Calculated properties

| Compound | Symmetry | Theory | Remark | V₃Ag₂–Hf₃Ag₂ mixing energy (I4/mmm endmembers as reference) [meV/atom] |
|---|---|---|---|---|
| Hf₃V₃Ag₄ | Amm2, orthorhombic | LDA | doubtful: it includes the strain energy of another functional's geometry | -11.51 |